| formula | space group | system | theory | energy relative to the unstrained cell [meV/atom] | mean in-plane stress, positive in tension [GPa] |
|---|---|---|---|---|---|
| Ge₂HfN₄ | Pm, No. 6 | ε_biax = +3% in the (010) plane | PET-OMAD-S (machine-learned potential) | 23.00 | 8.798 |